* PuRb3S8Y3 (#166): r2SCAN+rVV10 volume 28.7 Å³ per atom